First-principles data

crystal; system; theory; remark; ΔE relative to AbbA BaaB stacking [meV per unit cell]
bilayer of GaSe-type Ga2SeTe (Se-Ga-Ga-Te from the bottom) in AbbA AccA stacking; stacking sequence read from the bottom up, capital letters denote anions; HSE06-D3(BJ) on r2SCAN+rVV10 geometries; "not checked against measurements; sensitive to the layer spacing, which this method didn't relax"; 121.61